Calculated properties

At the r²SCAN level, Re on Be's site in wurtzite BeO (P63mc) shows a d_min(Re–O), q = -3 of 2.00 Å, an off-center displacement of Re (charge state -3) of 0.31 Å, a d_min(Re–O), q = -4 of 1.96 Å, an off-center displacement of Re (charge state -4) of 0.46 Å, a d_min(Re–O), q = -5 of 2.00 Å and an off-center displacement of Re (charge state -5) of 0.46 Å.
According to G0W0@ωB97X-D3(BJ)//ωB97X-D3(BJ), gaseous SnI4 (name: tin tetraiodide) (remark: not checked against measurements) has a negative of the energy of occupied level 2 relative to vacuum, counted from the highest, degenerate levels grouped of 10.2 eV, a negative of the energy of occupied level 3 relative to vacuum, counted from the highest, degenerate levels grouped of 10.6 eV, a negative of the energy of occupied level 4 relative to vacuum, counted from the highest, degenerate levels grouped of 12.2 eV, a negative of the energy of occupied level 5 relative to vacuum, counted from the highest, degenerate levels grouped of 15.9 eV, a negative of the energy of occupied level 6 relative to vacuum, counted from the highest, degenerate levels grouped of 21.4 eV and a negative of the energy of occupied level 7 relative to vacuum, counted from the highest, degenerate levels grouped of 22.3 eV.
According to r²SCAN, an O atom (neighbours In at 2.15 Å (which has 5 O), In at 2.24 Å (6 O), In at 2.37 Å (4 O), In at 2.45 Å (6 O); 3.46 Å from the defect) at an O vacancy holding one H (charge -1; as H on metal; the missing O was bonded to 3 In; nearest metals In at 1.7 Å, In at 1.9 Å, In at 2.3 Å, Zn at 3.0 Å and In at 3.8 Å) in amorphous oxide of In and Zn in the atomic ratio 5:1 (remark: not checked against measurements; a learned potential made the glass; it may ionize in a larger cell; metals trap two of the electrons, and in HSE06 such forms are almost never as stable as charge +1; without the cell's charged background, about 0.2 eV higher per unit of positive charge; with the core hole its sign may differ) has an initial-state ΔBE(O 1s) vs. the O mean in the defect-free film of 0.05 eV and an initial-state oxygen 1s core-electron binding energy minus that of the same atom without the defect of -0.31 eV.
According to HSE06, Li_{Ga}–Be_{Ga} in β-gallium sesquioxide (C2/m) (charge 0, spin 1/2, on the Ga site with 4 O at a mean 1.84 Å and the Ga site with 4 O at a mean 1.84 Å, about C1 symmetry, nucleus: O with 2 Ga at 1.87 to 1.96 Å and 1 Li at 1.93 Å, with the most spin) has an oxygen-17 hyperfine interaction tensor eigenvalue closest to zero of 25.2 MHz, a ¹⁷O A-tensor eigenvalue of intermediate magnitude of 27.0 MHz, a ¹⁷O HFC principal value A_ii (greatest in magnitude) of -284 MHz and a core contribution to the ¹⁷O Fermi contact term of 88.3 MHz.
At the r²SCAN level, an O atom (bonded to 2 Ga and 1 Zn; 2.99 Å from the defect) at interstitial H (charge -1; as H on metal; nearest metals Ga at 1.6 Å, Ga at 2.7 Å, Ga at 2.9 Å, Zn at 3.2 Å and Zn at 3.4 Å) in amorphous InGaZnO_x (In/Ga/Zn molar ratio 1/2/1) (remark: not checked against measurements; a learned potential made the glass; usually not the lowest form at this charge; without the cell's charged background, about 0.2 eV higher per unit of positive charge; with the core hole its sign may differ) shows an initial-state ΔBE(O 1s) vs. the O mean in the defect-free film of -0.29 eV and an initial-state oxygen 1s core-electron binding energy minus that of the same atom without the defect of 0.10 eV.
According to HSE06, Y_{Hf}–N_{O} in hafnon (hafnium(IV) silicate) (charge-state-specific ground-state geometry) (remark: the pair may not be bound; the supercell may bias an open shell's anisotropy; not checked against measurements) has a shift of the defect formation energy on -1.5% hydrostatic volume change, q = -1, Fermi level pinned at the valence band maximum of 253 meV, a shift of the defect formation energy on +1.5% hydrostatic volume change, q = -1, Fermi level pinned at the valence band maximum of -251 meV, a ΔE_form (-2% biaxial strain, (001) plane, q = -1, E_F at VBM) of 471 meV, a ΔE_form (+2% biaxial strain, (001) plane, q = -1, E_F at VBM) of -430 meV, an E_form(ε = -1%) − E_form(ε = 0), uniaxial σ ∥ [100], q = -1, E_F = E_V, lowest-energy orientation of 85 meV and an E_form(ε = +1%) − E_form(ε = 0), uniaxial σ ∥ [100], q = -1, E_F = E_V, lowest-energy orientation of -128 meV.
According to RPBE//rev-vdW-DF2, Mo(CH2CHCH2)Cp(CO)2 adsorbed on Mo(110) precovered with 4.6 O per nm² (supercell area of 1.75 nm²) (remark: the same calculation in rev-vdW-DF2 missed its lab check on clean surfaces) has an adsorption energy E_ads (negative = bound) of -1.75 eV.
According to transition-state theory on r²SCAN+rVV10 with RPBE's prefactor, a lone Mo adatom on stepped Co(0001) at the B step (triangular microfacet) (remark: this method missed its lab check on barriers; the prefactor is assumed, and may be tenfold off) has a single-path rate of adatom descent at the step via atomic exchange at 25 °C of 7.3e+10 s⁻¹ and a single-path rate of adatom descent at the step via atomic exchange at 100 °C of 1.5e+11 s⁻¹.
According to RPBE//r²SCAN+rVV10, the removal of one surface atom as Ag(g) on Ag(100) + 24.1 F/nm² (adsorbed on the bare surface) (1.33 nm² supercell) (remark: not checked against measurements; a rebuilt layer, which a real surface needn't reach; an upper bound) has an energy required for removal at the least strongly held site found, any ligands being taken from the surface of 2.16 eV.
According to transition-state theory on r²SCAN+rVV10, the etch step (*O)3SiF + HF(g) + NH3(g) → (*O)2SiF2 + *OH + NH3(g) (HF breaking the Si-O back bond, with NH3 as the proton's relay) on hydroxylated α-cristobalite SiO2(101) with 4.9 single silanols per nm² (1.63 nm² supercell) (remark: this method missed its lab check on barriers; the products lie above the transition state) has a log10(k/s⁻¹) from the adsorbed state at 25 °C of -5.9, a log10(k/s⁻¹) from the adsorbed state at 250 °C of 2.1 and a log10(k/s⁻¹) from the adsorbed state at 600 °C of 6.3.
According to r²SCAN, polar o-HfO2 co-doped on the cation sublattice with Sr (3.12%) and W (3.12%) (stress-free, Hf30SrWO64 SQS supercell, one configuration) (remark: not checked against measurements) has an arithmetic mean of the Voigt and Reuss bulk moduli of 198 GPa and an arithmetic mean of the Voigt and Reuss shear moduli of 108 GPa.
At the HSE06 on r²SCAN geometries level, an In atom (bonded to 5 O; 3.28 Å from the defect) at an O vacancy holding one H (charge +1; as H on metal; the missing O was bonded to 4 In; nearest metals In at 2.0 Å, In at 2.2 Å, In at 2.4 Å, In at 2.6 Å and In at 3.3 Å) in amorphous In-Ga oxide (In:Ga = 3:1) (remark: such values missed their lab check, which had only other elements; a learned potential made the glass) shows a C_Q(¹¹⁵In) of -308 MHz.
At the HSE06 on r²SCAN geometries level, a Ga atom (neighbours O at 1.82, 1.84, 1.87 and 1.93 Å; nearest metal Ga at 3.03 Å; 3.8 Å from the defect) at an O vacancy holding one H (charge 0; as H on metal; the missing O was bonded to 3 Ga; nearest metals Ga at 1.8 Å, Ga at 1.9 Å, Ga at 2.5 Å, Ga at 3.0 Å and Zn at 3.0 Å) in amorphous oxide of Ga and Zn in the atomic ratio 5:1 (remark: not checked against measurements; a learned potential made the glass; this method's Ga and In couplings were 30 to 70% too small in two measured radicals; the isotropic part lacks core polarization; this form is never the stable one in HSE06) shows an A_iso(⁶⁹Ga) of -29.5 MHz, a smallest-magnitude principal value of the ⁶⁹Ga hyperfine tensor of -26.9 MHz, a principal ⁶⁹Ga hyperfine coupling constant of intermediate magnitude of -30.3 MHz and a largest-magnitude principal value of the ⁶⁹Ga hyperfine tensor of -31.2 MHz.
At the harmonic transition-state theory on RPBE//rev-vdW-DF2 level, the bond-breaking step CHNH2* → NH2* + CH* on the Al/Cu-terminated (101) slab of θ-CuAl2 shows a 200 °C forward rate constant, log10(k/s⁻¹) of 3.1, a 300 °C forward rate constant, log10(k/s⁻¹) of 5.0, a 400 °C forward rate constant, log10(k/s⁻¹) of 6.4 and a log₁₀(k_−1/s⁻¹), reverse step, per site with θ = 1 for each reacting adsorbate, T = 300 °C of -1.0.
According to r²SCAN-D4/SMD//B3LYP-D4, aqueous silicon–hydrogen bond oxidation in the Si(SiH3)2(OH)–H cluster model of Si with H2O2 as the oxidizer (3 additional explicit water molecules, 1 M etchant, stepwise oxidation) (remark: this method missed its lab check; the change with temperature is unreliable) has a log₁₀(k_TST/s⁻¹) per bond (80 °C, [etchant] = 1 M) of 0.6.
At the r²SCAN+rVV10 level, a C atom (in C2H6In; bonded to 3 H and In, and to Al of the surface) of reacted InMe3 (split into C2H6In (on Al and F) and CH3 (on Al)) on F-covered AlN(0001) (3 F per 4 topmost Al) (1.00 nm⁻² coverage) (remark: the slab has an unscreened polarization field; other products may be lower) shows a shortest C–H bond length of 1.09 Å, a maximum C–H bond length of 1.10 Å, a bond length d(C-In) of 2.15 Å, a bond length between adsorbate C and surface Al of 2.35 Å and a vertical distance above the highest heavy atom of the adsorbate-free surface of 0.5 Å.
According to optB88-vdW//rev-vdW-DF2, CHCHCHCHCCH(ads) → CHCCHCHCCH(ads) + H(ads) on the W(110) surface (remark: the same calculation in rev-vdW-DF2 missed its lab check) has an activation energy (E_a) relative to the adsorbed reactant state of 0.50 eV.
At the r²SCAN ΔSCF level, the metal atom (of those within 4 Å) whose 1s level changes most at an O vacancy (charge +2) in amorphous InGaZnO_x (In/Ga/Zn molar ratio 4/2/3) (remark: not checked against measurements; a learned potential made the glass; some sites include a lasting rearrangement of the glass) shows a 1σ of the In 3d CLS (N = 11 sites with In as that atom) of 0.22 eV.
According to HSE06, interstitial Ir in α-Al2O3 (R-3c) (charge 0, spin 1/2, about C1 symmetry, nucleus: O with 4 Al at 1.90 to 2.00 Å and 1 Ir at 2.48 Å, 2.48 Å from the atom with the most spin) (remark: this charge is never the stable one) has an a_iso(¹⁷O) of -50.5 MHz, a ¹⁷O anisotropic HFCC A_aniso (A∥ = A_iso + 2A_aniso) of -8.37 MHz, an atomic spin population (Voronoi partitioning) of 0.058 electrons, a s-orbital spin population in the atom's PAW sphere of 0.006 electrons and a local p-channel spin population (PAW-sphere projection) of 0.038 electrons.
According to harmonic transition-state theory on rev-vdW-DF2, dissociation of adsorbed BH2OC(CH3)(CHC(CH3)(O)) into adsorbed BHOC(CH3)(CHC(CH3)(O)) and an adsorbed H atom on the (111) surface of Ir (remark: this method missed its lab check on barriers; a lower, chelated state may have been missed; the barrier may be far too high, as the path may not begin at the reactant's lowest pose; an earlier saddle may be higher) has a 200 °C forward rate constant, log10(k/s⁻¹) of 9.6, a 300 °C forward rate constant, log10(k/s⁻¹) of 10.2 and a 400 °C forward rate constant, log10(k/s⁻¹) of 10.6.
At the r²SCAN on HSE06 geometries level, Sn_{Hf}–S_{O} in monoclinic hafnium(IV) oxide (P21/c) (charge +1, spin 1/2, on the O site with 3 Hf at a mean 2.08 Å, about C1 symmetry, nucleus: Sn with 5 O at 2.01 to 2.22 Å and 1 S at 2.33 Å, part of the defect, 2.33 Å from the atom with the most spin) (remark: this charge is never the stable one; the isotropic part lacks core polarization) shows an isotropic component of the tin-119 hyperfine tensor of 11.0 MHz and an axial component b of the tin-119 hyperfine tensor (A∥ = A_iso + 2b) of -9.38 MHz.
At the HSE06 on r²SCAN geometries level, P63mc AlN containing 3.0×10²¹ cm⁻³ of Sn_Al substitutional defects (6.25% of Al sites) (neutral dopants in a periodic supercell, undoped r2SCAN lattice parameters, without SOC) (remark: not checked against measurements) shows a total spin moment per impurity of 1 μ_B, an atom-resolved magnetic moment M(Sn) of 0.20 μ_B and a magnetic moment on the atoms neighboring Sn of 0.46 μ_B.
According to PBEsol ΔSCF on r²SCAN+rVV10 geometries, an O atom (in CH3O3S; bonded to S, and to Ti of the surface; one of 2 alike) of reacted MeSO3H (split into CH3O3S (on Ti) and H (on O)) on (001)-oriented anatase TiO2 after surface hydroxylation (4.7 × 10¹⁴ terminal OH groups/cm²) (0.78 nm⁻² coverage) (remark: its lab check passed, but had no case like this; the real surface's full reconstruction is left out; other products may be lower) has a BE(O 1s) relative to E_vac of the surface prior to adsorption (single-line experimental calibration) of 537.67 eV and a ΔE_B(O 1s) relative to the substrate line of 1.98 eV.
At the PBEsol on r²SCAN geometries level, the Fe_{C} defect in HfC (hafnium(IV) carbide) (Fm-3m) (chemical potentials bounded by the elemental phases or spontaneous vacancy formation, competing compounds not considered) (remark: not checked against measurements) shows a solution energy of Fe under Hf-rich conditions, relative to bulk Fe of 4.61 eV and a solution energy of Fe under C-rich conditions, relative to bulk Fe of 5.83 eV.